[optB88-vdW//rev-vdW-DF2] process Hf(NH3)Cl2(a) → Hf(HCl)(NH2)Cl(a) at the Hf/N-terminated HfN(100) surface (remark: this method puts whole depositions too far uphill): reaction energy for separately adsorbed reactants and products = 1.57 eV